Q: What does rev-vdW-DF2 give for the reaction SiBrI2* → SiI2* + Br* on Sc/Si-terminated ScSi(010) (axes c < a < b) (remark: the saddle is mainly another motion than the bond's breaking; a reactant or product has no intact minimum; further bonds break past the saddle)?
A: The d(Br–Si) at the transition state for the bond being cleaved is 2.32 Å, the imaginary frequency of the transition state (magnitude, rigid slab) is 29 cm⁻¹, the net Bader charge of the adsorbate at the transition state is -1.16 e and the ZPE correction to the forward barrier is 0.00 eV.

Task: estimate the rev-vdW-DF2 result for SiBr2I2* → SiBrI2* + Br* on Si-terminated HfSi(210) (b < c < a) (remark: it probably has a faster way to split).
Answer: d(Br–Si) at the transition state for the bond being cleaved 3.03 Å, imaginary frequency of the transition state (magnitude, rigid slab) 20 cm⁻¹, net Bader charge of the adsorbate at the transition state -1.49 e and ZPE correction to the forward barrier 0.00 eV